Sc4Te2Se (R-3m), -1% biaxial strain in the (0001) plane | PBEsol | N(E) within ~0.2 eV of E_F 0.978 states/eV per atom | ΔE vs. the undeformed cell 1.358 meV/atom | average in-plane stress (σ_xx + σ_yy)/2 (tensile > 0) -0.954 GPa
RbScNb2O6 (I-42m), on the lattice of RbScRu2O6 | PBEsol | N(E) within ~0.2 eV of E_F 0.525 states/eV per atom
PtNi3GeSi3 (Pm), +3% uniaxial strain along [100] | r2SCAN | N(E) within ~0.2 eV of E_F 0.273 states/eV per atom
Ba2RuSnO6 (C2/m, no. 12), lattice fixed to that of Sr2RuSnO6 | PBE | N(E) within ~0.2 eV of E_F 0.414 states/eV per atom | spin polarisation near the Fermi level -95.26 % | maximum spin magnetic moment on a single atom 1.457 Bohr magnetons